crystal  space group  theory  magnetic moment [Bohr magnetons per atom]
La4Ni3O10 (La-4310)  Cmce, orthorhombic  r²SCAN+U  0.24
Eu2H2O3  P-3m1, trigonal  r²SCAN+rVV10  2.00
C2H7FeO8P  P2_1/c, monoclinic  r²SCAN+U+rVV10  0.11
AgVP2S6  P2/c  r²SCAN+rVV10  0.00
BaMn2O9P2  C2, monoclinic  r²SCAN+U  0.57
LaO5Ti2  Pmmn, orthorhombic  r²SCAN+U  0.00
Ag2RhCl6  R-3  r²SCAN+rVV10  0.11
orthorhombic perovskite CaCrO3  -  r²SCAN+U  0.00